Simulation summary

t-ZrO2:Y (P42/nmc) with 6.25% Y on the cation sublattice and 1.56% charge-compensating V_O on the O sublattice, epitaxial constraint: polar phase (111), biaxial strain +2%, orientation of lowest energy for this phase, 1 SQS, Zr30Y2O63
functional: r2SCAN+rVV10
remark: the tetragonal cell is distorted, and is tetragonal only on average
average Born effective charge of Y: 3.98 e
average Born effective charge of Zr: 5.35 e
average Born effective charge of O: -2.67 e

monoclinic (P21/c) ZrO2 with Y on 12.5% of the cation sites and compensating vacancies on 3.12% of the O sites, with the dopants filling adjacent cation planes in turn, normal to the polar phase's a axis, variable-cell relaxation to zero stress, Zr28Y4O62 supercell
functional: r2SCAN+rVV10
average Born effective charge of Y: 3.89 e
average Born effective charge of Zr: 5.24 e
average Born effective charge of O: -2.62 e

polar Pca2₁ Hf0.5Zr0.5O2 containing Y on 6.25% of cation sites together with compensating O-site vacancies on 1.56% of O sites, (001) thin film under +1% biaxial strain, one quasirandom Hf15Zr15Y2O63 supercell
functional: r2SCAN+rVV10
average Born effective charge of Y: 3.96 e
average Born effective charge of Hf: 5.21 e
average Born effective charge of Zr: 5.29 e
average Born effective charge of O: -2.62 e

monoclinic P21/c ZrO2 with 12.5% cation-site Y doping and 3.12% of O sites vacant for charge compensation, fully relaxed, single Zr28Y4O62 SQS
functional: r2SCAN+rVV10
average Born effective charge of Y: 3.95 e
average Born effective charge of Zr: 5.22 e
average Born effective charge of O: -2.61 e

polar orthorhombic (Pca21) ZrO2 with Y on 12.5% of the cation sites and Nb on 12.5% of the cation sites, fully relaxed, single Zr24Y4Nb4O64 SQS
functional: r2SCAN+rVV10
average Born effective charge of Y: 4.03 e
average Born effective charge of Zr: 5.40 e
average Born effective charge of Nb: 6.28 e
average Born effective charge of O: -2.67 e